Simulation summary

LuZn$_3$ (Pnma), r2SCAN cell and atomic positions, with c > a > b by r²SCAN + Boltzmann transport with a constant relaxation time (remark: this method missed its lab check on Hall coefficients for a constant mean free path; a component's sign depends on the scattering that is assumed) => weak-field ordinary Hall coefficient at 295 K with the magnetic field along the a axis 5.71 ×10⁻¹⁰ m³/C, 295 K ordinary Hall coeff. (low field, B along b, − for electrons, + for holes) 0.193 ×10⁻¹⁰ m³/C, 295 K low-field ordinary Hall coefficient (B along c, electrons negative, holes positive) 4.20 ×10⁻¹⁰ m³/C, ordinary Hall effect (OHE) coefficient averaged over orientations at 295 K (weak field, negative for electrons) 3.37 ×10⁻¹⁰ m³/C
Au3Cd5 (I4/mcm), r2SCAN structure by LAK + Boltzmann transport with a constant relaxation time (remark: the same calculation in r2SCAN missed its lab check on Hall coefficients for a constant mean free path) => weak-field ordinary Hall coefficient at 295 K with the magnetic field along the a axis -4.16 ×10⁻¹⁰ m³/C, 295 K low-field ordinary Hall coefficient (B along c, electrons negative, holes positive) -7.74 ×10⁻¹⁰ m³/C, ordinary Hall effect (OHE) coefficient averaged over orientations at 295 K (weak field, negative for electrons) -5.35 ×10⁻¹⁰ m³/C
BaAu$_2$Sb$_2$ (P2$_1$/m), r2SCAN cell and atomic positions, with c > a > b by PBEsol + Boltzmann transport with a constant mean free path (remark: the same calculation in r2SCAN missed its lab check; without dispersion, so weakly bound layers or chains may lie too far apart; so anisotropic that a polycrystal's value can lie far from the mean) => ordinary Hall effect (OHE) coefficient averaged over orientations at 295 K (weak field, negative for electrons) 2.47 ×10⁻¹⁰ m³/C
TiP-type HfAs (P63/mmc), r2SCAN structure by r²SCAN + Boltzmann transport with a constant relaxation time (remark: this method missed its lab check on Hall coefficients for a constant mean free path) => weak-field ordinary Hall coefficient at 295 K with the magnetic field along the a axis -19.6 ×10⁻¹⁰ m³/C, 295 K low-field ordinary Hall coefficient (B along c, electrons negative, holes positive) -7.59 ×10⁻¹⁰ m³/C, ordinary Hall effect (OHE) coefficient averaged over orientations at 295 K (weak field, negative for electrons) -15.6 ×10⁻¹⁰ m³/C
rock-salt YBi, at the r2SCAN equilibrium geometry by LAK + Boltzmann transport with a constant mean free path (remark: the same calculation in r2SCAN missed its lab check; without dispersion, so weakly bound layers or chains may lie too far apart; the mean Hall coefficient's sign depends on the scattering that is assumed) => ordinary low-field Hall coefficient R$_H$ at 295 K (negative for electrons) -9.79 ×10⁻¹⁰ m³/C
Zr$_5$Pb$_3$Si (P6$_3$/mcm), at the r2SCAN equilibrium geometry by r²SCAN with spin–orbit coupling + Boltzmann transport with a constant relaxation time (remark: the same calculation in r2SCAN missed its lab check on Hall coefficients for a constant mean free path; the mean Hall coefficient's sign depends on the scattering that is assumed) => weak-field ordinary Hall coefficient at 295 K with the magnetic field along the a axis -1.03 ×10⁻¹⁰ m³/C, 295 K low-field ordinary Hall coefficient (B along c, electrons negative, holes positive) 3.52 ×10⁻¹⁰ m³/C, ordinary Hall effect (OHE) coefficient averaged over orientations at 295 K (weak field, negative for electrons) 0.488 ×10⁻¹⁰ m³/C
PdBi (P2$_1$/c), at the r2SCAN equilibrium geometry, lattice constants ordered a < c < b by HSE06 + Boltzmann transport with a constant mean free path (remark: the same calculation in r2SCAN missed its lab check) => ordinary Hall effect (OHE) coefficient averaged over orientations at 295 K (weak field, negative for electrons) 0.263 ×10⁻¹⁰ m³/C
La$_3$Pd$_4$Ge$_4$ (Immm), structure optimized with r2SCAN, axes chosen so that c > b > a by HSE06 + Boltzmann transport with a constant mean free path (remark: the same calculation in r2SCAN missed its lab check; so anisotropic that a polycrystal's value can lie far from the mean) => weak-field ordinary Hall coefficient at 295 K with the magnetic field along the a axis 3.22 ×10⁻¹⁰ m³/C, 295 K ordinary Hall coeff. (low field, B along b, − for electrons, + for holes) 3.03 ×10⁻¹⁰ m³/C, 295 K low-field ordinary Hall coefficient (B along c, electrons negative, holes positive) -0.472 ×10⁻¹⁰ m³/C, ordinary Hall effect (OHE) coefficient averaged over orientations at 295 K (weak field, negative for electrons) 1.93 ×10⁻¹⁰ m³/C